[r2SCAN] L12 UIr3: enthalpy of formation = -0.66 eV/atom
[HSE06] tetragonal ordered LaGa0.5Al3.5 [No. 99], neutral Al vacancy (site 3 of 5), 30-atom cell (remark: doubtful: the average over energy may be far from the value at the Fermi level itself, and can even change the other way): DOS near E_F (about ±0.4 eV) = 0.377 states/eV per atom
[rVV10] ikunolite (Bi4S3) [R-3m], P substituting for S (6-fold site), 1 in 12: DOS near E_F (about ±0.4 eV) = 0.204 states/eV per atom
[PBEsol] KSrRhH6 [F-43m]: volume = 12.5 Å3/atom
[SG4] tetragonal Au2Zn2In(1 0 0) slab [No. 127], 11.7 Å film: DOS near E_F (about ±0.2 eV) = 0.344 states/eV per atom
[r2SCAN] orthorhombic Cs2AgVS4(0 1 0) slab [No. 70], 17.4 Å film: ionization energy = 4.60 eV
[r2SCAN+SOC] tetragonal YPtAu2 [No. 119], neutral Pt on the Au site (site 1 of 2), 36-atom cell, from the pure elements (remark: doubtful: it includes the strain energy of another functional's geometry): formation energy = -0.50 eV
[PBEsol] rhombohedral KVS2O8 [No. 148], neutral vanadium interstitial, 36-atom cell: calculated largest eigenvalue gap in the neighborhood of the Fermi level = 0.683 eV, calculated energy gap between occupied and unoccupied states = 0.000 eV
[HSE06] tetragonal Mn4FeNi5(1 1 0) slab [No. 123], 7.7 Å film: DOS near E_F (about ±0.2 eV) = 0.158 states/eV per atom, spin polarization near the Fermi level = 33.31 %, largest on-site spin moment = 4.292 Bohr magnetons
[HSE06] tetragonal MoCo3Al2(1 0 1) slab [No. 123], 7.9 Å film (remark: doubtful: it includes the strain energy of another functional's geometry): surface energy γ = 3.03 J/m2
[r2SCAN+D3(BJ)] rock-salt CdO: median optical excitation energy = 5.803 eV
[r2SCAN] Rb2CaCdF6 [Fm-3m], neutral Cd vacancy, 40-atom cell: average outward relaxation of the first-neighbor shell around the defect = 0.067 Å, largest displacement magnitude among host-lattice atoms = 0.276 Å
[MS2] tetragonal ordered AgCl0.5Br0.5(1 1 0) slab [No. 122], 8.5 Å film (remark: doubtful: it includes the strain energy of another functional's geometry): surface energy γ = 0.04 J/m2
[PBEsol] orthorhombic Mn6Co5Ni [No. 71], neutral Mn vacancy (next to 6 Co and 2 Ni), 24-atom cell: DOS near E_F (about ±0.4 eV) = 0.976 states/eV per atom, spin polarization near the Fermi level = 58.15 %, net spin magnetic moment per cell = 43.66 Bohr magnetons, largest on-site spin moment = 2.789 Bohr magnetons
[r2SCAN] triclinic H3Sn2PCO3Cl2 [No. 2], N substituting for C, 1 in 4 (remark: doubtful: it includes the strain energy of another functional's geometry): substitution energy = 1.42 eV
[r2SCAN] orthorhombic NiSbAs [No. 31], neutral Sb on the Ni site, 24-atom cell: average outward relaxation of the first-neighbor shell around the defect = 0.274 Å, largest displacement magnitude among host-lattice atoms = 0.322 Å